Crystal; Case; Method; Remark; Result
dangling bond of Ge3≡Ge• type near the Ge(001)/SiO2 interface; 1.1 Å into the Ge from interface 2, total charge +1, reaction: Ge-H → bare Ge + H in a nearby bond; r2SCAN + harmonic transition-state theory; "one path at one site in one model; a carrier stays in the bands, so the reacting atoms have another charge; only H's modes are counted; no tunnelling; not checked against measurements"; "kinetic isotope effect on the forward rate, hydrogen over deuterium (at 125 °C) 1.9; kinetic isotope effect on the forward rate, hydrogen over deuterium (at 400 °C) 1.6"
amorphous In-Ga-Zn-O (In:Ga:Zn = 1:1:2); "O atom (bonded to 1 In and 2 Zn; 2.83 Å from the defect) at an O vacancy holding one H (charge +1; as H on metal; the missing O was bonded to 2 Ga and 1 Zn; nearest metals Ga at 1.7 Å, Zn at 2.1 Å, Ga at 2.4 Å, Zn at 3.5 Å and Zn at 3.6 Å)"; r2SCAN; "not checked against measurements; a learned potential made the glass; without the cell's charged background, about 0.2 eV higher per unit of positive charge; with the core hole its sign may differ"; "initial-state O 1s binding-energy shift (relative to its element's mean in the defect-free film) -0.46 eV; initial-state O 1s binding-energy shift (relative to the same atom without the defect) 0.19 eV"